Calculated properties

Task: estimate the hybrid DFT (HSE06) result for the (101) surface plane of KSn<sub>2</sub>Br<sub>5</sub> (No. 140) (top layer half a plane of Br, then Br and Sn, from the bulk band edges).
Answer: ionization potential (IP) 6.66 eV

Q: What does hybrid DFT (HSE06) give for the (001) surface plane of LiLa<sub>2</sub>HO<sub>3</sub> (No. 71) (top layer O, then La, from the bulk band edges)?
A: The ionization potential (IP) is 4.75 eV.